LAK on r2SCAN geometries gives an O atom (bonded to 1 In and 3 Ga; 2.95 Å from the defect) at an O vacancy (charge 0; the missing O was bonded to 2 In and 2 Ga; nearest metals Ga at 1.6 Å, In at 2.1 Å, Ga at 2.2 Å, In at 2.4 Å and Ga at 3.4 Å) in amorphous ternary oxide containing indium and gallium in a mole ratio of 2 to 1 (remark: such values missed their lab check; a learned potential made the glass; the structure isn't a minimum in HSE06) a ¹⁷O quadrupole coupling C_Q (eQV_zz/h) of 4.36 MHz.
HSE06 on r2SCAN geometries gives an O atom (bonded to 2 In and 1 Ga; 3.38 Å from the defect) at interstitial H (charge +1; as a hydroxyl; nearest metals Ga at 2.5 Å, In at 2.6 Å, Ga at 2.6 Å, In at 2.7 Å and In at 2.9 Å) in amorphous ternary oxide containing indium and gallium in a mole ratio of 1 to 2 (remark: such values missed their lab check; a learned potential made the glass) a ¹⁷O quadrupole coupling C_Q (eQV_zz/h) of 4.64 MHz.